DFT results

Co2Sb3As3 in R-3, (10-11) surface by RPBE => ΔE_H (RPBE) -0.01 eV
Sc<sub>3</sub>CO<sub>2</sub> in C2/c, monoclinic by r²SCAN => E<sub>f</sub> -2.56 eV atom⁻¹
Ca<sub>2</sub>IrSi<sub>3</sub> in P6/mmm, hexagonal by r²SCAN => bulk modulus 79 GPa
Ti<sub>16</sub>Ru<sub>15</sub>Cu in Fm-3m, cubic, dilute Cu impurity by r²SCAN (remark: with the Cu on Ti) => dopant solution energy at the solubility limit 0.41 eV
ZnBe<sub>3</sub>Se<sub>4</sub> in P3m1, trigonal by HSE06 => E<sub>f</sub> -0.88 eV atom⁻¹
Be2PoTe in Pna21 by r²SCAN, harmonic => lowest optical phonon frequency ω<sub>opt</sub>(Γ) in r2SCAN (< 0 if imaginary) 57 cm⁻¹, highest Γ-point phonon frequency without LO-TO splitting (r2SCAN) 488 cm⁻¹, r2SCAN frequency of the softest cell-doubling mode (imaginary shown as negative) 45 cm⁻¹, r2SCAN most negative phonon frequency (0 if no imaginary modes) 0 cm⁻¹, upper limit of the r2SCAN phonon spectrum 508 cm⁻¹, ⟨ω<sub>ph</sub>⟩ (r2SCAN) 263 cm⁻¹
Ru<sub>2</sub>B<sub>3</sub> in P6<sub>3</sub>/mmc, hexagonal by r²SCAN => ρ<sub>calc</sub> 8.33 g/cm^3, decomposition energy ΔE<sub>d</sub> (compound minus competing phases) -28 meV atom⁻¹, E<sub>coh</sub> 6.59 eV atom⁻¹, total DOS at the Fermi energy 0.19 per eV per atom; vs lab value: density 8.32 g/cm³ (hexagonal, theoretical density)
anatase TiO<sub>2</sub> in I4<sub>1</sub>/amd, tetragonal by HSE06 => computed bandgap energy 3.62 eV; vs lab value: band gap 3.2 eV (anatase, bulk value)
Pt<sub>2</sub>AlSi in Pmn2<sub>1</sub>, orthorhombic by r²SCAN => modulus of rigidity 72 GPa, Young's modulus (Y) 190 GPa
Bi2SbSe4 in C2/m by r²SCAN+rVV10 => volume per atom 30.1 A^3/atom
NaBi<sub>2</sub> in P-42<sub>1</sub>m, tetragonal by r²SCAN+rVV10 => ρ<sub>calc</sub> 7.11 g/cm^3, decomposition energy ΔE<sub>d</sub> (compound minus competing phases) 125 meV atom⁻¹, E<sub>coh</sub> 2.21 eV atom⁻¹, total DOS at the Fermi energy 0.48 per eV per atom
NaGe30MoTe32 in R3m by HSE06 => computed bandgap energy 0.37 eV
SrLaAlGeN4 in I-4 by HSE06 => volume per atom 14.1 A^3/atom
Mg<sub>4</sub>Ti<sub>3</sub>O<sub>10</sub> in P1, triclinic by HSE06 => computed bandgap energy 4.99 eV
CsGe<sub>4</sub>Nb<sub>16</sub>Te<sub>16</sub> in P4/m, tetragonal by r²SCAN+rVV10 => Wulff-shape surface energy Σγ_hkl A<sub>hkl</sub>/ΣA_hkl 0.20 J m⁻², area fraction of the dominant facet family in the Wulff shape 63 %, equilibrium morphology flatness 1, equilibrium crystal shape (ECS) elongation 7.4, ECS sphericity 0.64, nanoparticle formation energy (size 5 nm) -0.566 eV atom⁻¹
VCo<sub>2</sub>B<sub>4</sub> (010) surface in Immm, orthorhombic by RPBE => ΔE_O (RPBE) 0.32 eV, CO adsorption energy (RPBE) -1.25 eV, RPBE adsorption energy of O relative to that of CO 1.58 eV
CsCuZrSe<sub>3</sub> in Cmcm, orthorhombic, elements: metals by r²SCAN => formation energy of the most stable exchange antisite pair 1.98 eV
La12CuIr5O36 in P-1 by r²SCAN (remark: the magnetic order is undecided) => maximum local magnetic moment 1.06 μB, saturation magnetisation μ_0M_s 0.00 T, magnitude of the spin polarisation P at the Fermi energy 0.00 %, lowest energy among non-FM spin configurations, referenced to FM -8 meV per magnetic atom
ZnPt2Ru3O12 in Cmmm, double counting: following, kelvin: 600, wavelength: 633 by r²SCAN+DMFT at 600 K with no U on the anions => paramagnetic gap from the DMFT optics calculation 0.0 eV, DMFT reflectance at 633 nm 33 %, α<sub>DMFT</sub>(λ = 633 nm) 30.9 per μm, optical spectral weight ratio SW_DMFT/SW_band (0.5 eV cutoff) 100 %, solar absorptance α<sub>s</sub> of the smooth metallic surface (DMFT) 63 %, daylight transmittance of a 10 nm film of the metal from dynamical mean-field theory 49 %
La<sub>2</sub>IrTa<sub>3</sub>O<sub>12</sub> (3-1-21) surface in P-31m, trigonal by r²SCAN (remark: may be polar) => γ<sub>surf</sub> 1.19 J m⁻²
RuPdAl<sub>2</sub> (001) surface in Pmma, orthorhombic by the study of adsorption in BEEF-vdW (on RPBE's structures) => BEEF-vdW ensemble uncertainty in the H adsorption energy 0.07 eV, σ(E<sub>ads</sub>) of CO from the BEEF-vdW ensemble 0.12 eV, standard deviation of E<sub>ads</sub>(H) − E<sub>ads</sub>(CO) over the BEEF-vdW ensemble 0.07 eV
SiOS<sub>3</sub> in P1, triclinic by r²SCAN+rVV10 => bulk modulus 12 GPa
HgPt<sub>4</sub>Te<sub>3</sub> (100) surface in Cm, monoclinic by r²SCAN => E<sub>ads</sub>(H) from r2SCAN -0.14 eV
RaPdSi in P2<sub>1</sub>3, cubic by r²SCAN => E<sub>f</sub> -0.69 eV atom⁻¹
CuZnBeGaS<sub>4</sub> in P222<sub>1</sub>, orthorhombic by r²SCAN+rVV10 => E<sub>f</sub> -0.90 eV atom⁻¹
orthorhombic SrHfO<sub>3</sub> in Pnma, orthorhombic by r²SCAN => volume per atom 13.7 A^3/atom
Nd<sub>2</sub>HfN<sub>3</sub> in P-3m1, trigonal by r²SCAN => E<sub>f</sub> -1.71 eV atom⁻¹
TbCoP in P6<sub>3</sub>/mmc, hexagonal, treated as non-magnetic by r²SCAN => volume per atom 16.8 A^3/atom
In<sub>2</sub>Se<sub>2</sub>S in R3m, rhombohedral by HSE06 => computed smallest valence-to-conduction band separation at the same k-point 1.59 eV, computed fundamental gap including spin–orbit effects 1.43 eV
γ-NaAlO<sub>2</sub> by r²SCAN => E<sub>f</sub> -2.81 eV atom⁻¹; vs lab value: NaAlO2 (Pna21): formation enthalpy -1137.3 kJ/mol (298 K)
FeOsIrGe in F-43m, (331) surface by r²SCAN => γ<sub>surf</sub> 1.83 J m⁻²
ε-FeSi by r²SCAN => E<sub>f</sub> -0.28 eV atom⁻¹; vs lab value: formation enthalpy -19 kcal/mol, or -0.412 eV/atom (298 K)